DFT results

bare TiN(100), reaction [C5H4N]* + Mo(cht)(CO)3 → [C5H4N]Mo(cht)(CO)2* + CO (Mo(cht)(CO)3 = tricarbonyl(cycloheptatriene)molybdenum) at a full inhibitor layer of pyridine (bound by pyridine → C5H4N* + ½ H2; 4.5 per nm²), 1.78 nm² cell | rev-vdW-DF2//r²SCAN+rVV10 (remark: not checked against measurements; from a constrained structure, not a true saddle; its electronic state is in doubt) | activation barrier from the adsorbed state 5.84 eV